Simulation summary

Calculations on Cl substituting for O (next to 2 Ge and 1 Si) in GeSiO4 (Cmmm) (1 in 16) with DFT-PBE yield a unit cell dimension a of 6.520 Å, a b of 6.302 Å, a c-axis length of 2.842 Å, an average bond length at the dopant site (3 nearest neighbors) of 2.222 Å and a volume change per atom of 9.770 %. Calculations on the In2NP(11-20) surface (P3m1) (thickness t = 7.8 Å) with WC yield a CBM depth below vacuum of 4.51 eV. With PW91, we obtain for an ultrathin sheet of TiSnS2Se2 (P2/m) (1-layer) an electronic DOS in a window of about ±0.2 eV centered on the Fermi energy of 0.218 states/eV per atom. With DFT-PBEsol, we obtain for the Li2AgP(0001) surface (P63/mmc) (thickness t = 7.7 Å) an electronic DOS in a window of about ±0.2 eV centered on the Fermi energy of 0.082 states/eV per atom. Calculations on Nb4AlTe8 (F-43m) with DFT-PBE yield a formation energy per atom of -0.43 eV per atom. With EAM (force field), we obtain for FeCoPdNi (Pm) (remark: doubtful: it relaxed to a cell whose proportions differ from the given one's by over 8%) a bulk modulus K of 165 GPa. With DFT-PBEsol, we obtain for ScInAlAs3 (P3m1) an electronic DOS in a window of about ±0.4 eV centered on the Fermi energy of 0.296 states/eV per atom. With DFT-PBEsol, we obtain for a Ti-for-Nb substitution in ZrNbC2 (R-3m) (on 1 of 7 sublattice sites) a substitution energy of -0.32 eV. With PET-OMat-S (machine-learned potential), we obtain for the Li2Ag2Cl3Br(11-20) surface (R3m) (thickness t = 3.8 Å) a surface energy of 0.03 J/m^2. With revPBE, we obtain for a (0001) thin film of Ga13C2 (~12 Å thick, outermost Ga replaced by Sn) a work function of 4.45 eV. Calculations on Ba4Zn3CdO4Se4 (Pm) with DFT-PBE yield a formation energy per atom of -1.62 eV per atom. Calculations on the MgZn2O3(001) surface (Immm) (thickness t = 9.0 Å) with DFT-PBEsol yield an IP of 5.82 eV. With DFT-PBEsol, we obtain for corundum-type In2O3 (R-3c) a unit cell dimension a of 5.517 Å, a c-axis length of 14.54 Å, a density of 7.219 g/cm3, a ⟨dNN⟩ of 2.132 Å and a shortest interatomic distance of 2.132 Å. Experimentally, In2O3 (R-3c) has a = 5.49, c = 14.52 Å (corundum type) and a density of 7.3115 g/cm³ (α, corundum). With PBE+D3(BJ), we obtain for Ba2CuO3 (Immm) (remark: doubtful: it includes the strain energy of another functional's geometry) a formation energy per atom of -2.01 eV per atom. Calculations on the Cu4Zn(110) surface (I4/m) (thickness t = 4.1 Å) with DFT-PBE yield a ⟨dNN⟩ of 2.481 Å, a distance between the top and bottom atomic planes of the slab of 2.933 Å and a shortest interatomic distance of 2.477 Å. With DFT-r2SCAN, we obtain for a Hg-for-Al substitution in 211 MAX phase vanadium aluminum carbide (on 1 of 8 sublattice sites) an electronic DOS in a window of about ±0.4 eV centered on the Fermi energy of 0.566 states/eV per atom.